First-principles data

We ran r2SCAN meta-GGA on the P_C-Va_C associate in 4H-silicon carbide (4H polytype, charge +1, Cs symmetry, atom: the defect's P, with 4 Si as neighbours) and found that its on-site force constant along the stiffest axis (all other atoms fixed) is 24.9 eV/Å², its self-force constant along the middle principal axis with the rest of the lattice frozen is 22.9 eV/Å² and its minimum principal value of the onsite force-constant tensor Φii (all other atoms clamped) is 20.8 eV/Å². When the N_O-Ta_Hf associate in ordered Hf0.5Zr0.5O2 [Pc, no. 7] (polar orthorhombic phase, Hf and Zr in alternate (001) planes, charge -2, at a 4-fold site of O, C1 symmetry, atom: the defect's N, with 1 Ta, 2 Zr, 1 Hf and 4 O as neighbours) is calculated with r2SCAN meta-GGA, the on-site force constant along the stiffest axis (all other atoms fixed) is 24.8 eV/Å², the self-force constant along the middle principal axis with the rest of the lattice frozen is 16.5 eV/Å² and the minimum principal value of the onsite force-constant tensor Φii (all other atoms clamped) is 14.5 eV/Å². We ran r2SCAN meta-GGA on the Ca_Ga-S_N associate in α-gallium nitride (charge 0, C3v symmetry, atom: the defect's S, with 3 Ga and 1 Ca as neighbours) and found that its on-site force constant along the stiffest axis (all other atoms fixed) is 17.1 eV/Å², its self-force constant along the middle principal axis with the rest of the lattice frozen is 16.9 eV/Å² and its minimum principal value of the onsite force-constant tensor Φii (all other atoms clamped) is 14.8 eV/Å². We ran r2SCAN meta-GGA on the N_O-S_O associate in wurtzite zinc oxide [P6_3mc, no. 186] (charge +2, C1 symmetry, atom: the defect's N, with 1 S and 3 Zn as neighbours) and found that its on-site force constant along the stiffest axis (all other atoms fixed) is 19.8 eV/Å², its self-force constant along the middle principal axis with the rest of the lattice frozen is 11.7 eV/Å² and its minimum principal value of the onsite force-constant tensor Φii (all other atoms clamped) is 7.78 eV/Å². We ran r2SCAN meta-GGA on the point defect C_S in 2H-tungsten disulfide (2H polytype, at the measured lattice, charge -2, C3v symmetry, atom: the defect's C, with 3 W as neighbours) and found that its on-site force constant along the stiffest axis (all other atoms fixed) is 17.9 eV/Å², its self-force constant along the middle principal axis with the rest of the lattice frozen is 17.3 eV/Å² and its minimum principal value of the onsite force-constant tensor Φii (all other atoms clamped) is 16.0 eV/Å².